Simulation summary

compound & space group & system & method & remark & result \\
\hline
BaIr2Ga3 & Cmcm & In substituting for Ga (6-fold site), 1 in 12 & SevenNet-l3i5 (machine-learned potential) & - & substitution energy 0.90 eV \\
Ti$_3$Nb$_2$Ru$_5$ & P2/m, No. 10 & (110) face, 11.2 Å thick & optB88-vdW & - & work function 4.04 eV \\
Cu$_2$InGaTe$_4$ & I-42m, No. 121 & Ge incorporated on the Ga sublattice (Ge$_\text{Ga}$), 1 out of 4 & SOGGA & doubtful: it includes the strain energy of another functional's geometry & substitution energy 1.08 eV \\
Nb2Se3 & - & Ta substituting for Nb (site 1 of 2) in a sheet, 1 in 14 & r²SCAN+D3(BJ)-ATM & doubtful & work function 5.29 eV \\
Ba$_2$ScO$_4$ & I4/mmm, No. 139 & (001) face, 19.8 Å thick & r2SCAN meta-GGA & - & mean distance to the nearest neighbour 2.263 Å; distance between the film's outermost nuclei 17.54 Å; shortest distance between two atoms 2.081 Å \\
Fe$_{13}$Ir$_3$ & P4/mmm, No. 123 & neutral Fe vacancy (V$_\text{Fe}$) (site 2 of 4), 32 atoms/cell & r2SCAN meta-GGA & - & mean outward shift of the defect site's first shell of neighbours -0.083 Å; largest shift of a host atom 0.083 Å \\
LaCu$_2$P$_2$ & P-3m1, No. 164 & (11-20) face, 7.9 Å thick & DFT (PBEsol) & - & computed band gap 0.00 eV \\
La$_4$Pt$_3$Ni & Pmm2, No. 25 & neutral native Ni interstitial (Ni$_\text{i}$), 32 atoms/cell & BEEF-vdW & - & density of states within about 0.4 eV of the Fermi level 0.753 states/eV per atom \\
Ta7Rh6 & R-3m & (10-11) surface, 13.3 Å film & r²SCAN+D3(BJ)-ATM+SOC & doubtful: it includes the strain energy of another functional's geometry & surface energy 3.08 J/m2 \\
Cr8Co & I4/mmm & - & DFT (PBEsol) & - & lowest optical phonon at the zone centre (negative if imaginary) 158.6 cm⁻¹ \\
Rb$_5$CoTeO$_2$ & P4/mmm, No. 123 & neutral Rb vacancy (V$_\text{Rb}$) (10-fold site), 36 atoms/cell & TASK & - & net spin moment of the cell 9 μB; largest spin moment on one atom 2.118 μB \\
orthorhombic lanthanum titanium trioxide & - & (100) face, 11.2 Å thick & HSE06 hybrid DFT & doubtful: it includes the strain energy of another functional's geometry & surface energy 0.98 J/m2 \\
YSc2RhAl3Si2 & Amm2 & neutral Sc vacancy, 36-atom cell, from the pure elements & PET-OMAD-S (machine-learned potential) & - & defect formation energy 3.26 eV \\
Mg3S2Se & Immm & (100) surface, 9.3 Å film & DFT (PBEsol) & - & surface energy 0.98 J/m2 \\
CaCrP$_2$O$_7$ & P-1, No. 2 & neutral O vacancy (V$_\text{O}$) (site 1 of 7), 44 atoms/cell & rMS-RPBEl & not the ground state & computed widest gap near the Fermi level 1.303 eV; computed gap between filled and empty levels 1.303 eV \\
Ta$_3$Ir$_3$RuAl & I4/mmm, No. 139 & - & PET-OMat-S (machine-learned potential) & - & volume 15.5 Å³/atom \\
TaMoSSe$_3$ & P3m1, No. 156 & neutral Ta vacancy (V$_\text{Ta}$) (next to 3 S and 3 Se), 48-atom supercell, referenced to the pure elements & r²SCAN-L & doubtful: it includes the strain energy of another functional's geometry & defect formation energy 3.95 eV \\
HfCrRuAl & F-43m, No. 216 & - & DFT-LDA & doubtful: the moment doesn't fit the electron count, so bands are partly filled on this k-mesh & largest spin moment on one atom 2.645 μB \\
IrPt$_6$Pd & P4/mmm, No. 123 & neutral Ir vacancy (V$_\text{Ir}$), 32 atoms/cell & r2SCAN meta-GGA & - & mean outward shift of the defect site's first shell of neighbours -0.043 Å; largest shift of a host atom 0.050 Å \\
Mg2CdZn2O5 & Imm2 & Cu substituting for Zn (site 1 of 2), 1 in 10 & r2SCAN meta-GGA & - & net spin moment of the cell 1 μB; largest spin moment on one atom 0.673 μB \\
KRbU$_2$O$_6$ & Fm-3m, No. 225 & - & SevenNet-l3i5 (machine-learned potential) & - & bulk modulus 120 GPa \\
W$_2$Te$_3$S & Cm, No. 8 & - & rVV10 & - & mean electron mass 0.51 m_e \\
CsCl-type PdAl & - & Fe incorporated on the Pd sublattice (Fe$_\text{Pd}$), 1 out of 16 & DFT (PBEsol) & doubtful & substitution energy 1.19 eV \\
SiS$_2$ (silicon(IV) sulfide) & P2$_1$/c, No. 14 & Ga incorporated on the Si sublattice (Ga$_\text{Si}$), 1 out of 12 & r²SCAN+D3(BJ)-ATM & - & net spin moment of the cell 1 μB; largest spin moment on one atom 0.124 μB \\